Simulation summary

Formula, Case, Method, Remark, Charge state of lowest formation energy with E_F at the VBM of In2O3 in the bixbyite structure [e], Ground-state defect charge q for ε_F at the conduction-band minimum of In2O3 (bixbyite) [e]
"near-interface V_O, a-Al2O3 on bixbyite In2O3(001)", "4.7 Å into the bixbyite In2O3 from interface 1, at a site bonded to 4 In", HISS, one site in one model; shallow levels aren't counted, 2, 0.00